HSE predicts that Ba2GeTe5 [Cm] has a computed least direct gap of 0.83 eV, a computed band gap with spin-orbit coupling of 0.61 eV and a computed least direct gap with spin-orbit coupling of 0.83 eV. HSE predicts that Na$_{2}$TlInO$_{4}$ [#10] has a computed least direct gap of 2.44 eV, a computed band gap with spin-orbit coupling of 2.39 eV and a computed least direct gap with spin-orbit coupling of 2.42 eV. r²SCAN+rVV10 gives CaMgP2Se6 [R3] a computed least direct gap of 2.48 eV. HSE predicts that C$_{6}$H$_{15}$ClN$_{2}$S [#2] has a computed least direct gap of 4.46 eV and a computed band gap with spin-orbit coupling of 4.46 eV.